BiMnSbTe4, sheet
functional: WC
maximum site-projected spin moment: 4.210 μ_B

rhombohedral HfO8Si3 in R3m, no. 160
functional: HSE06@PBE
calculated energy band gap: 6.16 eV